wurtzite AlN alloyed with Ca and Hf at 12.5% and 12.5% of the cation sites, respectively, stress-free, one quasi-random Al36Ca6Hf6N48 cell by DFT (LDA) (remark: not checked against measurements) -> lattice constant a 3.238 Å, c-axis length 5.024 Å